Simulation summary

clean strained Si(001)-(2×1), ε∥ = +3.0%, neutral S atom on Si's site, 2.51 nm² slab cell by rev-vdW-DF2//r²SCAN+rVV10 (remark: r2SCAN+rVV10 missed its lab check; a bare dimer is flat rather than buckled in some state; its electronic state is in doubt; on this stretched face a flat dimer may be lower; the dopant has lost some of that site's bonds; the reference's carrier lies at the surface, so it depends on that one's depth) => segregation energy from the ninth to the fourth atomic layer (between the dimer rows), negative if favourable -0.28 eV, segregation energy from the ninth to the sixth atomic layer, negative if favourable -0.24 eV